Calculations on Ba2Sr3O(O2)4 (C2/m) with HSE06 yield a theoretical VBM–CBM gap of 4.17 eV.
Calculations on orthorhombic B4 Nb3 Sn2 (Immm) with r2SCAN yield a theoretical VBM–CBM gap of 0.00 eV.
With HSE06, we obtain for trigonal As1 Ga2 Te1 (P-3m1) a theoretical VBM–CBM gap of 0.92 eV.
Calculations on triclinic Ca8 Cs1 Ga9 O42 Si6 Ta2 Te1 (P1) with r²SCANh yield a theoretical VBM–CBM gap of 4.64 eV.
With r²SCAN+rVV10, we obtain for tetragonal As2 Tb1 Y1 (P4/mmm) (remark: 4f levels left out) a theoretical VBM–CBM gap of 0.00 eV.
Calculations on monoclinic Ca4 O9 Ta2 (P21/c) with HSE06 yield a theoretical VBM–CBM gap of 5.59 eV.
With HSE06, we obtain for triclinic As1 B1 C39 Si39 (P1) a theoretical VBM–CBM gap of 2.90 eV.
Calculations on CaY2C6 (I4/mmm) with r2SCAN yield a theoretical VBM–CBM gap of 0.00 eV.